{"formula": "R-3m RbLuO2(10-14) with a Fm-3m Al(111) overlayer", "xc": "r2SCAN+rVV10", "remark": "this method failed a lab check: work of separation", "interface separation energy [J/m²]": 0.897}
{"formula": "I-42d CuAlTe2(110) with a Pna21 BiInO3(010) overlayer", "xc": "r2SCAN+rVV10", "interface separation energy [J/m²]": 1.30, "shortest distance across the interface [Å]": 1.76, "interface dipole [eV]": -0.582}
{"formula": "Pm-3m Sr3BiN(110) with a Fm-3m Rh(110) overlayer", "xc": "r2SCAN+rVV10", "remark": "this method failed a lab check: work of separation", "interface separation energy [J/m²]": 2.25}
{"formula": "F-43m ZnTe(110) with a Pnma ScAlO3(001) overlayer", "xc": "r2SCAN+rVV10", "interface separation energy [J/m²]": 0.619, "shortest distance across the interface [Å]": 1.96, "interface dipole [eV]": -0.533}
{"formula": "P-4m2 AlGaAs2(112) [zincblende (110)] with a Pmc21 AlInN2(100) [wurtzite (11-20)] overlayer", "xc": "r2SCAN+rVV10", "interface separation energy [J/m²]": 1.52, "shortest distance across the interface [Å]": 1.86, "interface dipole [eV]": -0.766}
{"formula": "I4/mmm MoSi2(110) on P63/mmc Zn(0001)", "xc": "r2SCAN+rVV10", "interface separation energy [J/m²]": 2.26, "shortest distance across the interface [Å]": 2.69, "contact potential difference Φ(film) − Φ(substrate) [eV]": -0.0368}
{"formula": "P-3m1 BaMg2Sb2(0001) with a Pm-3n W(111) overlayer", "xc": "r2SCAN+rVV10", "remark": "this method failed a lab check: work of separation", "interface separation energy [J/m²]": 2.49}
{"formula": "P4/nmm LiOH(001) on F-43m GaP(100)", "xc": "r2SCAN+rVV10", "interface separation energy [J/m²]": 0.423, "shortest distance across the interface [Å]": 1.97, "interface dipole [eV]": -2.94}
{"formula": "Fm-3m Pt(111) on P63/mmc PdTe(10-10), fit 3", "xc": "r2SCAN+rVV10", "interface separation energy [J/m²]": 2.09, "shortest distance across the interface [Å]": 2.48, "contact potential difference Φ(film) − Φ(substrate) [eV]": 0.901}
{"formula": "Fm-3m Co2MnSn(100) on P63/mmc Ru(10-10)", "xc": "r2SCAN+rVV10", "interface separation energy [J/m²]": 4.76, "shortest distance across the interface [Å]": 2.37, "contact potential difference Φ(film) − Φ(substrate) [eV]": -0.535}
{"formula": "I41/a CaMoO4(001) with an Im-3m Ra(100) overlayer", "xc": "r2SCAN+rVV10", "remark": "this method failed a lab check: work of separation", "interface separation energy [J/m²]": 0.794}
{"formula": "F-43m CuCl(110) with a F-43m GaN(110) overlayer", "xc": "r2SCAN+rVV10", "interface separation energy [J/m²]": 1.31, "shortest distance across the interface [Å]": 1.89, "interface dipole [eV]": -0.462}
{"formula": "C2/m NbSb2(20-1) on Fddd TiSi2(111)", "xc": "r2SCAN+rVV10", "interface separation energy [J/m²]": 1.25, "shortest distance across the interface [Å]": 2.49, "contact potential difference Φ(film) − Φ(substrate) [eV]": 0.269}
{"formula": "I41/amd TbAsO4(110) on P42/mnm SnO2(100), fit 2", "xc": "r2SCAN+rVV10", "interface separation energy [J/m²]": 1.84, "shortest distance across the interface [Å]": 2.11, "interface dipole [eV]": -0.582}
{"formula": "P63/mmc WSe2(0001) with a R-3m KPrS2(0001) overlayer", "xc": "r2SCAN+rVV10", "interface separation energy [J/m²]": 0.204, "shortest distance across the interface [Å]": 3.30, "interface dipole [eV]": -1.16}
{"formula": "P63/mmc MoSe2(0001) with a R-3m NaN3(11-20) overlayer, coincidence cell 2", "xc": "r2SCAN+rVV10", "interface separation energy [J/m²]": 0.225, "shortest distance across the interface [Å]": 3.19, "interface dipole [eV]": -0.0850}